DFT results

Na3TaNb2O9 [P-3m1], at 10 GPa by DFT-PBE -> change in volume -4.723 %
NiAuSi₄ [No. 123], at 1.5 GPa by DFT-PBE -> change in volume -1.244 %